DFT results

Task: estimate the r2SCAN+SOC result for valence-band holes in Ba2VN3 [Cmce].
Answer: thermopower at 900 K for a doping level of 1e+18 cm⁻³ 767 uV/K, thermopower at 900 K for a doping level of 1e+19 cm⁻³ 569 uV/K, thermopower at 900 K for a doping level of 1e+20 cm⁻³ 373 uV/K and thermopower at 900 K for a doping level of 1e+21 cm⁻³ 194 uV/K

Task: estimate the HSE06+SOC result for conduction electrons in Nb2Ru3Sn2 [R3m].
Answer: maximum power factor per unit relaxation time (PF/τ) at room temperature 7.4 ×10¹⁰ W/(m K² s), maximum power factor per unit relaxation time (PF/τ) at 600 K 19 ×10¹⁰ W/(m K² s) and maximum power factor per unit relaxation time (PF/τ) at 900 K 29 ×10¹⁰ W/(m K² s)

Q: What does r2SCAN and HSE06 give for vesignieite BaCu3V2O8(OH)2 [C2/m] (remark: has imaginary modes)?
A: The high-frequency dielectric constant is 3.88, the refractive index is 1.97, the double refraction is 0.060, the normal-incidence reflectance below the band gap is 0.107, the electronic contribution to the polarizability is 24.5 Å³ per formula unit and the max. polar LO freq. is 2850 1/cm.
Measurements on BaCu3V2O8(OH)2 (vesignieite) find a refractive index of 2.07 (single crystal, at 589 nm, middle principal value).

Task: estimate the r²SCAN result for yttrium oxytungstate (Y2WO6) [P212121] (remark: signs depend on the cell's orientation).
Answer: piezoelectric strain constant d14 2.8 pC/N, piezoelectric strain constant d25 10.7 pC/N and piezoelectric strain constant d36 -1.5 pC/N

Q: What does r2SCAN and r2SCAN+rVV10 give for alpha-germanium monotelluride [R3m]?
A: The max. polar LO freq. is 169 1/cm.

Q: What does HSE06 give for Fe5Sn(PO4)6 [R3]?
A: The high-frequency dielectric constant is 3.30, the refractive index is 1.82, the double refraction is 0.045, the normal-incidence reflectance below the band gap is 0.084 and the electronic contribution to the polarizability is 45.5 Å³ per formula unit.

Q: What does r²SCAN give for half-Heusler HoPtSb?
A: The max. polar LO freq. is 153 1/cm.

Task: estimate the r2SCAN+U result for Cs2CoSiO4 [Cmc21] (at 300 K).
Answer: median phonon mean free path for heat conduction 13 nm, median group speed of heat-conducting phonon modes 1.7 km s⁻¹ and median heat-carrier lifetime 7.3 ps

Q: What does r²SCAN give for yttrium oxytelluride (Y2O2Te) [Fddd] (at 300 K)?
A: The median phonon mean free path for heat conduction is 20 nm, the median group speed of heat-conducting phonon modes is 2.3 km s⁻¹ and the median heat-carrier lifetime is 9.6 ps.

Q: What does r2SCAN+SOC give for valence-band holes in SrAgTeF [P4/nmm]?
A: The thermopower at 900 K for a doping level of 1e+18 cm⁻³ is 648 uV/K, the thermopower at 900 K for a doping level of 1e+19 cm⁻³ is 451 uV/K, the thermopower at 900 K for a doping level of 1e+20 cm⁻³ is 261 uV/K and the thermopower at 900 K for a doping level of 1e+21 cm⁻³ is 119 uV/K.

Task: estimate the r²SCAN result for rubidium lithium molybdate (RbLiMoO4) [Cc].
Answer: static dielectric constant 5

Q: What does r²SCAN give for RbBS3 [P21/c]?
A: The α_e is 5.27, the polaron binding energy E_pol (electron) is 87 meV, the polaron mass for electrons is 8.0 m0, the Fröhlich coupling constant α for holes is 5.18, the binding energy of the hole polaron is 86 meV and the m* (hole polaron) is 7.3 m0.